Simulation summary

Crystal & Space group & Method & Result \\
\hline
AlMg2BaLiSi3O10F2 & P1 & r²SCAN & shortest Si–O distance 1.57 angstrom; shortest Al–O distance 1.68 angstrom; shortest Li–O distance 1.96 angstrom; shortest Mg–O distance 1.98 angstrom; shortest Mg–F distance 2.00 angstrom; shortest Ba–O distance 2.72 angstrom \\
BaPtSn & C2/m & r²SCAN & shortest Pt–Sn distance 2.66 angstrom; shortest Ba–Pt distance 3.12 angstrom \\
SiH3F & P21/c & r2SCAN+rVV10 & shortest Si–H distance 1.47 angstrom; shortest Si–F distance 1.62 angstrom \\
RhRuEuGe2 & I-4m2 & r²SCAN & shortest Rh–Ge distance 2.43 angstrom; shortest Ru–Ge distance 2.43 angstrom; shortest Eu–Ge distance 3.29 angstrom \\
TaO2Cl & Cmcm & r2SCAN+rVV10 & shortest Ta–O distance 1.91 angstrom; shortest Ta–Cl distance 2.62 angstrom \\
GaIr4La2Si3 & P-4m2 & r²SCAN & shortest Ir–Si distance 2.43 angstrom; shortest Ir–Ga distance 2.50 angstrom; shortest La–Ir distance 3.18 angstrom \\
PtPdLa2 & P21/m & r²SCAN & shortest Pd–Pt distance 3.04 angstrom; shortest La–Pt distance 3.06 angstrom \\
Ru4MnZr5 & P4/mmm & r²SCAN & shortest Zr–Ru distance 2.81 angstrom; shortest Zr–Mn distance 2.90 angstrom \\
Fe9Mo2Ta & R-3m & r²SCAN & shortest Fe–Fe bond length 2.38 angstrom; shortest Mo–Fe distance 2.75 angstrom; shortest Ta–Fe distance 2.76 angstrom \\
Na3PuO4 & Cmmm & r²SCAN & shortest Pu–O distance 1.96 angstrom; shortest Na–O distance 2.33 angstrom \\
YSc5 & P-62m & r²SCAN & shortest Sc–Sc bond length 3.29 angstrom; shortest Y–Sc distance 3.35 angstrom \\
ordered SrSe0.25S0.75 & Pm-3m & r2SCAN+rVV10 & shortest Sr–S distance 3.04 angstrom; shortest Sr–Se distance 3.04 angstrom \\
Ti5PtSb2 & I4/mcm & r²SCAN & shortest Pt–Pt bond length 2.63 angstrom; shortest Ti–Ti bond length 2.63 angstrom; shortest Ti–Pt distance 2.73 angstrom; shortest Ti–Sb distance 2.74 angstrom \\
C7H16N2O & P21212 & r2SCAN+rVV10 & shortest H–N distance 1.02 angstrom; shortest C–H distance 1.09 angstrom; shortest C–O distance 1.25 angstrom \\
TaGa5La3O14 & P321 & r²SCAN & shortest Ga–O distance 1.81 angstrom; shortest Ta–O distance 2.02 angstrom; shortest La–O distance 2.44 angstrom \\
Pd2ThEu & P21/m & r²SCAN & shortest Th–Pd distance 2.94 angstrom; shortest Eu–Pd distance 3.19 angstrom \\
Ra3TiTa2O9 & P-1 & r2SCAN+U & shortest Ta–O distance 1.94 angstrom; shortest Ti–O distance 2.18 angstrom; shortest Ra–O distance 2.92 angstrom \\
Ca3Cu3As4O16 & C2 & r²SCAN & shortest As–O distance 1.65 angstrom; shortest Cu–O distance 1.89 angstrom; shortest Ca–O distance 2.26 angstrom \\
AcHgRb2F8 & P-1 & r²SCAN & shortest Hg–F distance 2.05 angstrom; shortest Ac–F distance 2.42 angstrom; shortest Rb–F distance 2.73 angstrom \\
AlFe3Mn & P21/c & r²SCAN & shortest Fe–Fe bond length 2.38 angstrom; shortest Fe–Al distance 2.53 angstrom; shortest Mn–Fe distance 2.56 angstrom \\
Pa2BaK2O7 & I4/mmm & r²SCAN & shortest Pa–O distance 2.01 angstrom; shortest K–O distance 2.61 angstrom; shortest Ba–O distance 2.96 angstrom \\
MnSr2F6 & P42/mnm & r2SCAN+U & shortest Mn–F distance 2.13 angstrom; shortest Sr–F distance 2.39 angstrom \\
AlPtY4 & F-43m & r²SCAN & shortest Y–Pt distance 2.84 angstrom; shortest Al–Al bond length 3.00 angstrom; shortest Y–Al distance 3.32 angstrom \\
GaPd2La2 & Immm & r²SCAN & shortest Pd–Ga distance 2.73 angstrom; shortest La–Pd distance 3.00 angstrom \\